Simulation summary

With r²SCAN, we obtain for NbCr₂P (space group Cmcm, No. 63) (remark: metallic, and in good metals electrons carry most of the heat) a bulk/shear modulus ratio of 1.59, a longitudinal elastic wave velocity (vl) of 6.35 km/s, a transverse acoustic velocity of 3.71 km/s, a Debye sound velocity vD of 4.12 km/s, a Debye temperature TD of 510 K and a κL,min of 1.3 W/m-K.

With r2SCAN+rVV10, we obtain for Ba₄TeSe₂S (space group Imma, No. 74) a bulk/shear modulus ratio of 1.73, a longitudinal elastic wave velocity (vl) of 3.78 km/s, a transverse acoustic velocity of 2.16 km/s, a Debye sound velocity vD of 2.40 km/s, a Debye temperature TD of 214 K and a κL,min of 0.41 W/m-K.

Calculations on Y₃Ag₂Zn (space group P4/mmm, No. 123) with r²SCAN (remark: metallic, and in good metals electrons carry most of the heat) yield a bulk/shear modulus ratio of 2.13, a longitudinal elastic wave velocity (vl) of 4.18 km/s, a transverse acoustic velocity of 2.24 km/s, a Debye sound velocity vD of 2.51 km/s, a Debye temperature TD of 261 K and a κL,min of 0.59 W/m-K.

Calculations on La₂Rh₄InGe₃ (space group P4̄m2, No. 115) with r²SCAN (remark: metallic, and in good metals electrons carry most of the heat) yield a bulk/shear modulus ratio of 3.54, a longitudinal elastic wave velocity (vl) of 4.56 km/s, a transverse acoustic velocity of 2.07 km/s, a Debye sound velocity vD of 2.33 km/s, a Debye temperature TD of 259 K and a κL,min of 0.67 W/m-K.

With r2SCAN+rVV10, we obtain for SrCaMgAsP (space group Cmc2₁, No. 36) a bulk/shear modulus ratio of 1.49, a longitudinal elastic wave velocity (vl) of 5.22 km/s, a transverse acoustic velocity of 3.11 km/s, a Debye sound velocity vD of 3.44 km/s, a Debye temperature TD of 347 K and a κL,min of 0.73 W/m-K.

Calculations on La5AsS5 (space group C2/m) with r2SCAN+rVV10 (remark: metallic, and in good metals electrons carry most of the heat) yield a bulk/shear modulus ratio of 1.95, a longitudinal elastic wave velocity (vl) of 4.77 km/s, a transverse acoustic velocity of 2.63 km/s, a Debye sound velocity vD of 2.94 km/s, a Debye temperature TD of 287 K and a κL,min of 0.60 W/m-K.

Calculations on Ti6GaSb2 (space group P-62m) with r²SCAN (remark: metallic, and in good metals electrons carry most of the heat) yield a bulk/shear modulus ratio of 2.08, a longitudinal elastic wave velocity (vl) of 5.68 km/s, a transverse acoustic velocity of 3.07 km/s, a Debye sound velocity vD of 3.43 km/s, a Debye temperature TD of 389 K and a κL,min of 0.96 W/m-K.

Calculations on SrNi2S3 (space group P41212) with r²SCAN yield a bulk/shear modulus ratio of 5.49, a longitudinal elastic wave velocity (vl) of 4.23 km/s, a transverse acoustic velocity of 1.62 km/s, a Debye sound velocity vD of 1.84 km/s, a Debye temperature TD of 201 K and a κL,min of 0.56 W/m-K.

With r²SCAN, we obtain for TbCo₂Ge₂ (space group I4/mmm, No. 139) (remark: metallic, and in good metals electrons carry most of the heat) a bulk/shear modulus ratio of 1.67, a longitudinal elastic wave velocity (vl) of 5.01 km/s, a transverse acoustic velocity of 2.89 km/s, a Debye sound velocity vD of 3.21 km/s, a Debye temperature TD of 380 K and a κL,min of 0.95 W/m-K.

Calculations on Cr₂Ir₃B₅ (space group Imm2, No. 44) with r²SCAN (remark: metallic, and in good metals electrons carry most of the heat) yield a bulk/shear modulus ratio of 1.62, a longitudinal elastic wave velocity (vl) of 6.30 km/s, a transverse acoustic velocity of 3.67 km/s, a Debye sound velocity vD of 4.07 km/s, a Debye temperature TD of 563 K and a κL,min of 1.6 W/m-K.

With r2SCAN+U, we obtain for GaVO2 (space group C2/m) (remark: metallic, and in good metals electrons carry most of the heat) a bulk/shear modulus ratio of 1.75, a longitudinal elastic wave velocity (vl) of 6.60 km/s, a transverse acoustic velocity of 3.76 km/s, a Debye sound velocity vD of 4.18 km/s, a Debye temperature TD of 552 K and a κL,min of 1.5 W/m-K.

With r²SCAN, we obtain for Ba₂IrAu (space group P2₁/m, No. 11) (remark: metallic, and in good metals electrons carry most of the heat) a bulk/shear modulus ratio of 2.40, a longitudinal elastic wave velocity (vl) of 2.64 km/s, a transverse acoustic velocity of 1.37 km/s, a Debye sound velocity vD of 1.53 km/s, a Debye temperature TD of 143 K and a κL,min of 0.29 W/m-K.